| compound | symmetry | system | functional | result |
|---|---|---|---|---|
| Sc10Ge3Te3 | P31m | - | r²SCAN+SOC | DOS within ~0.4 eV of EF 0.750 states/eV per atom |
| tetragonal Sc4Pd4SnPb | P4/m | - | r²SCAN | DOS within ~0.4 eV of EF 0.484 states/eV per atom; mixing energy relative to Sc2Pd2Sn and Sc2Pd2Pb in the P4/mbm structure -0.514 meV atom⁻¹ |
| orthorhombic HfZrBi | Pnma | - | PBEsol | DOS within ~0.4 eV of EF 0.786 states/eV per atom |
| rock salt titanium carbide | - | Na_Ti center, site fraction 1/16 | r²SCAN | DOS within ~0.4 eV of EF 0.243 states/eV per atom |
| tetragonal Mg14InSn | P4/mmm | - | PBEsol | DOS within ~0.4 eV of EF 0.407 states/eV per atom |
| LaZn4Ga2 | P2/m | - | r²SCAN | DOS within ~0.4 eV of EF 0.298 states/eV per atom |
| hexagonal Co4NiCu | P-6 | - | r²SCAN+rVV10 | DOS within ~0.4 eV of EF 0.793 states/eV per atom; electron spin polarization in an energy window around EF -64.81 %; max. atomic spin moment ms 1.972 μ_B |
| rhombohedral Sr6Ga5N | R-3c | - | optB86b-vdW | DOS within ~0.4 eV of EF 0.428 states/eV per atom |
| orthorhombic In3GeO6 | Cmc21 | Sn_In center (5-fold site), site fraction 1/12 | HSE06 | DOS within ~0.4 eV of EF 0.075 states/eV per atom |
| trigonal Ba6PtNi | P-31c | - | r²SCAN+rVV10 | DOS within ~0.4 eV of EF 0.832 states/eV per atom |
| orthorhombic Ti3AsN | Cmcm | neutral v_As center, 30-atom simulation cell | PBEsol | DOS within ~0.4 eV of EF 0.595 states/eV per atom |
| monoclinic WAl5 | C2/c | Hf_W center, site fraction 1/6 | PBEsol | DOS within ~0.4 eV of EF 0.240 states/eV per atom |
| trigonal Ta10Ga6C | P-31m | - | r²SCAN+SOC | DOS within ~0.4 eV of EF 0.429 states/eV per atom |
| monoclinic CrPd3Au2 | P2/m | vanadium replacing Cr, site fraction 1/4 | HSE06 | DOS within ~0.4 eV of EF 0.349 states/eV per atom; electron spin polarization in an energy window around EF -4.47 %; net spin magnetic moment per cell 1.483 μ_B; max. atomic spin moment ms 3.730 μ_B |
| orthorhombic Sc3IrO | Cmcm | Se_O center, site fraction 1/6 | TM | DOS within ~0.4 eV of EF 0.714 states/eV per atom |
| monoclinic Hf3Pd2Al7 | C2/m | - | OFR2 | DOS within ~0.4 eV of EF 0.292 states/eV per atom |
| orthorhombic Sc3Ni4Ge2Si2 | Immm | - | HSE12 | DOS within ~0.4 eV of EF 0.250 states/eV per atom |
| NbNi2 | I4/mmm | neutral Ni vacancy, 27-atom cell | mBEEF | DOS within ~0.4 eV of EF 0.599 states/eV per atom |
| cubic Au12Ge | Im-3 | Cu_Au center, 8.33% Cu doping | PBEsol | DOS within ~0.4 eV of EF 0.333 states/eV per atom |
| orthorhombic Fe2AgS3 | Cmce | N_S center (4-fold site), site fraction 1/12 | r²SCAN+rVV10 | DOS within ~0.4 eV of EF 0.655 states/eV per atom |
| rhombohedral AuCu5Sn6 | R-3 | - | EV93 | DOS within ~0.4 eV of EF 0.338 states/eV per atom |
| orthorhombic Co5NiGa6 | Cmmm | - | HSE06 | DOS within ~0.4 eV of EF 0.299 states/eV per atom; electron spin polarization in an energy window around EF -16.84 %; max. atomic spin moment ms 1.283 μ_B |
| tetragonal Hf4Pd | I4/mmm | - | PBEsol | DOS within ~0.4 eV of EF 1.004 states/eV per atom |
| orthorhombic Zr3CoSi2 | Pnma | - | PBEsol | DOS within ~0.4 eV of EF 0.732 states/eV per atom |
| monoclinic ordered Zr0.5Ti0.5N | C2 | W_Ti center (site 2 of 3), site fraction 1/8 | BEEF-vdW | DOS within ~0.4 eV of EF 0.400 states/eV per atom |
| tetragonal Y2PtN2 | I4/mmm | - | HSE06 | DOS within ~0.4 eV of EF 0.045 states/eV per atom |
| Pt7PdGe3Si5 | Pm | neutral Pt vacancy (next to 4 Ge, 4 Pt and 2 Si), 32-atom cell | PBEsol | DOS within ~0.4 eV of EF 0.257 states/eV per atom |
| tetragonal NbPd12Al3 | P4/mmm | - | LAK | DOS within ~0.4 eV of EF 0.510 states/eV per atom |
| Nb6Zn7 | R-3m | In substituting for Zn (6-fold site), 1 in 28 | WC | DOS within ~0.4 eV of EF 0.666 states/eV per atom |
| Hf2CoNi | P4/mmm | Ti substituting for Hf, 1 in 16 | PBEsol | DOS within ~0.4 eV of EF 0.974 states/eV per atom |
| CrB-type YSi | Cmcm | Zr substituting for Y, 1 in 16 | r²SCAN+SOC | DOS within ~0.4 eV of EF 0.484 states/eV per atom |
| orthorhombic CuInHfO4 | Pmc21 | La_Hf center, site fraction 1/4 | SG4 | DOS within ~0.4 eV of EF 0.183 states/eV per atom |